We ran HISS on the neutral point defect Ge(Sn) (next to 2 C) in Sn2Si6C5Ge3 [Pm, #6] (32-site supercell) and found that its density of states within about 0.4 eV of the Fermi energy is 0.099 states/eV per atom.
We ran r2SCAN+rVV10 on the point defect Sn(Mg) (next to 3 Ni and 5 Rh) in Mg4Rh3Ni [R-3m, #166] (1 out of 16) and found that its density of states within about 0.4 eV of the Fermi energy is 0.432 states/eV per atom.
When the neutral point defect v(Ga) in VCuGa2 [P4/mmm, #123] (32-site supercell) is calculated with DFT-LDA, the density of states within about 0.4 eV of the Fermi energy is 0.484 states/eV per atom.
We ran HSE on W substituting for Nb (14-fold site) in Nb8V [I4/mmm] (12.5% W) and found that its density of states within about 0.4 eV of the Fermi energy is 1.060 states/eV per atom.
We ran GGA-PBEsol on CoNiCu3 [Cm, #8] and found that its density of states within about 0.4 eV of the Fermi energy is 0.857 states/eV per atom, its spin polarization ratio near the Fermi energy is -37.45 %, its VRH shear modulus G is 78.79 GPa, its isotropic Young's modulus in the Voigt–Reuss–Hill (VRH) scheme is 208.2 GPa, its largest single-site spin moment (m_max) is 1.548 Bohr magnetons and its Hill-averaged Poisson ratio is 0.321.
We ran AM05 on In substituting for Au in BaMgAu2Ga [I-4m2] (1 in 10) and found that its density of states within about 0.4 eV of the Fermi energy is 0.527 states/eV per atom.
When vanadium at the Ti position (5-fold site) in Ti5P3 [P63/mcm, #193] (1 out of 20) is calculated with HSE (remark: doubtful: the cell isn't fully relaxed), the density of states within about 0.4 eV of the Fermi energy is 0.549 states/eV per atom.
We ran r²SCAN on the neutral point defect V(Ir) (next to 2 Co and 10 Ir) in Ir8Co [I4/mmm, #139] (27-site supercell) and found that its density of states within about 0.4 eV of the Fermi energy is 1.020 states/eV per atom, its spin polarization ratio near the Fermi energy is 1.55 %, its total magnetization of the cell is 4.93 Bohr magnetons and its largest single-site spin moment (m_max) is 1.926 Bohr magnetons.
When Au4AgCu2Sn5 [P3m1, #156] is calculated with DFT-LDA, the density of states within about 0.4 eV of the Fermi energy is 0.388 states/eV per atom.
We ran r2SCAN+SOC on the neutral point defect V(Ca) in Ca2RhN2 [I4/mmm, #139] (25-site supercell) and found that its density of states within about 0.4 eV of the Fermi energy is 0.630 states/eV per atom.
We ran r2SCAN+SOC on a neutral Cu vacancy in Au2Cu2Sn [P4/mbm] (30-atom cell) and found that its density of states within about 0.4 eV of the Fermi energy is 0.275 states/eV per atom.
We ran optB88-vdW on the point defect N(O) in rutile-type RuO2 (6.25% N doping) and found that its density of states within about 0.4 eV of the Fermi energy is 0.700 states/eV per atom.
When V8AlGe2 [C2/m, #12] is calculated with r2SCAN+D3(BJ)-ATM, the density of states within about 0.4 eV of the Fermi energy is 0.753 states/eV per atom.
We ran HSE on the neutral point defect V(Ca) in CaZnGe [P63/mmc, #194] (24-site supercell) and found that its density of states within about 0.4 eV of the Fermi energy is 0.336 states/eV per atom.
We ran GGA-PBEsol on the point defect Al(Ga) in Ti2GaN MAX phase (1 out of 8) and found that its density of states within about 0.4 eV of the Fermi energy is 0.427 states/eV per atom.
When the point defect Rh(Mo) in A15 Mo3Ge (1 out of 24) is calculated with r²SCAN, the density of states within about 0.4 eV of the Fermi energy is 0.534 states/eV per atom.